First-principles data

Pr2FeCoSi6 (P4mm) was studied in r2SCAN meta-GGA, where its mass per unit volume equals 5.68 g/cc, its decomposition energy (negative if stable) equals 42 meV per atom and its total DOS at the Fermi energy equals 0.32 per eV per atom.
intermetallic LuY$_2$Pt (P2$_1$/c, no. 14) was studied in r2SCAN meta-GGA, where its mass per unit volume equals 8.41 g/cc, its decomposition energy (negative if stable) equals 20 meV per atom, its cohesive energy of the solid equals 5.33 eV/atom and its total DOS at the Fermi energy equals 0.91 per eV per atom.
Within r2SCAN meta-GGA, lithium gadolinium silicide (Li$_3$GdSi$_2$) (P$\bar{3}$m1, no. 164) is found to have a maximum atomic magnetic moment μ$_{max}$ of 7.12 μB, a spontaneous magnetization of 0.00 T, a modulus of the electron spin polarization P(E$_F$) of 0.0 % and an energy of the lowest non-ferromagnetic order relative to the ferromagnetic state of -13 meV per magnetic atom.
Within BEEF-vdW, NaCuO2 (Cmcm) is found to have a mass per unit volume of 3.51 g/cc.
Within HSE06 hybrid DFT, A-type La$_2$O$_3$ is found to have a calculated energy band gap of 5.3 eV. In the lab, La2O3 (P-3m1) shows a band gap of 6.0 eV (indirect, approximate).
Within DFT (PBE), the (10$\bar{1}$1) face of intermetallic NaBaPt (P6$_3$/mmc, no. 194) (remark: perhaps lowered by a distortion) is found to have a surface energy γ of 0.3 J m-2.
Ni(tetrazine)[Pt(CN)4] at −0.4% strain was studied in the DFT code (rVV10), where its −ΔE$_{ads}$(SO$_2$) equals 73.4 kJ/mol, its −ΔE$_{ads}$(CO$_2$) equals 40.6 kJ/mol, its PLD equals 3.9 angstrom and its porosity equals 52.7 %.
cubic antiperovskite AlLa$_3$N was studied in r2SCAN meta-GGA, where its mass per unit volume equals 5.73 g/cc, its decomposition energy (negative if stable) equals -65 meV per atom, its cohesive energy of the solid equals 4.92 eV/atom and its total DOS at the Fermi energy equals 0.46 per eV per atom.
ilmenite-type AgSbO$_3$ was studied in r2SCAN meta-GGA, where its mass per unit volume equals 6.67 g/cc, its decomposition energy (negative if stable) equals 19 meV per atom and its cohesive energy of the solid equals 3.92 eV/atom.
PbCuTaS4 (I-4) was studied in HSE06 hybrid DFT, where its calculated E$_g$^dir equals 2.17 eV.
Ag$_3$Se$_4$Cl (R3m, no. 160) was studied in r²SCAN+rVV10, where its heat of formation equals -0.1 eV/atom.
Within r2SCAN meta-GGA, copper chloride (CuCl) (Pa$\bar{3}$, no. 205) is found to have a mass per unit volume of 4.76 g/cc, a decomposition energy (negative if stable) of 77 meV per atom and a cohesive energy of the solid of 3.13 eV/atom. Measurements on CuCl (F-43m) find a cohesive energy of 143 kcal/mol. Measurements on CuCl (γ, zincblende, F-43m) find a density of 4.14 g/cm³.
intermetallic CaAuPb (F$\bar{4}$3m, no. 216) was studied in r2SCAN meta-GGA, where its volume equals 28 Å^3/atom.
Within r²SCAN+rVV10, OsSi$_4$P$_4$ (P1, no. 1) is found to have a mass per unit volume of 4.69 g/cc, a decomposition energy (negative if stable) of -83 meV per atom and a cohesive energy of the solid of 5.05 eV/atom.
Within DFT (PBE), the C-doped V Σ5(210) grain boundary is found to have a grain-boundary segregation energy E$_{seg}$ of -1.34 eV per solute, an embrittling potency of the solute of -1.01 eV per solute, an energy of segregation of the least tightly bound solute of -1.34 eV and an excess free volume per unit boundary area of 0.299 angstrom.
Within r2SCAN meta-GGA, pretulite (ScPO$_4$) is found to have a heat of formation of -3.2 eV/atom.